compound	method	enthalpy of mixing ΔH_mix with respect to pure Fm-3m gold and Fm-3m silver [meV per atom]
L12-ordered AgAu3	PET-OMat-S (machine-learned potential)	-57.42